Simulation summary

HSE06 on r²SCAN geometries gives an O atom (bonded to 2 In and 1 Ga; 3.90 Å from the defect) at interstitial H (charge -1; as a hydroxyl; nearest metals In at 2.5 Å, In at 2.7 Å, Zn at 2.7 Å, In at 2.7 Å and In at 2.9 Å) in low-density amorphous InGaZnO4 (5.53 g/cm³) (remark: such values missed their lab check; a learned potential made the glass; metals trap two of the electrons, and in HSE06 such forms are almost never as stable as charge +1; includes a lasting rearrangement of the glass) a quadrupole coupling C_Q of ¹⁷O of 5.10 MHz.